Task: estimate the ωB97X-D3(BJ) result for gaseous GeH3(hmds)⁺ (doublet, cation of: (bis(trimethylsilyl)amino)germane).
Answer: Hirshfeld atomic charge of Ge 0.43 e, Hirshfeld charge on each terminal H atom bonded to the central Ge -0.02 e, Hirshfeld charge of the N(SiMe₃)₂ ligand 0.62 e, net Hirshfeld spin population at the Ge site 0.03, unpaired spin population on each terminal H of the central Ge from Hirshfeld analysis 0.02 and Hirshfeld spin population on the bis(trimethylsilyl)amido ligand 0.93